Calculations on the (110) surface of Co3In2O8 [C2/m] (9.9 Å film) with GGA-PBEsol yield a surface energy of 1.4 J/m².